Computed values

[G0W0@r2SCAN] zirconium molybdenum oxide ZrMo₂O₈ [C2/m]: calculated G₀W₀ quasiparticle band gap = 4.78 eV
[G0W0@r2SCAN] ScSbS3 [Pnma], atoms: as cut: calculated G₀W₀ quasiparticle band gap = 2.32 eV
[G0W0@r2SCAN] NaAsF6 [Fm-3m]: calculated G₀W₀ quasiparticle band gap = 11.68 eV
[G0W0@r2SCAN] strontium lanthanum aluminum oxide SrLaAl₃O₇ [Cmm2]: calculated G₀W₀ quasiparticle band gap = 7.21 eV